Computed values

orthorhombic Zr$_{3}$Co$_{3}$ZnHg$_{2}$ (Amm2) by hybrid DFT (HSE06) (remark: doubtful: the reference from which the result counts may be unsound) -> enthalpy of mixing ΔH$_{mix}$ from the P$\bar{6}$2m end members ZrCoZn and ZrCoHg -148.0 meV atom⁻¹